First-principles data

hexagonal boron nitride, Si_B–V_B complex, at the measured lattice, charge -2, atom: B with 4 N at 1.54 to 1.63 Å, 2.9 Å from the defect by PBEsol ΔSCF on r²SCAN geometries (remark: such values missed their lab check, which had only other elements) → core-level B 1s binding-energy shift (relative to the perfect crystal) -1.47 eV